DD-PBE0 on HSE06 geometries predicts that antisite Ga on the N sublattice in GaN (charge +2, spin 1, about C3v symmetry, nucleus: Ga with 4 N at 1.92 to 1.95 Å, 5.01 Å from the atom with the most spin, mean of 6 alike) has a quadrupole coupling eQVzz/h of ⁶⁹Ga of -9.42 MHz and a net spin on the atom (in its Voronoi cell) of 0.008 electrons.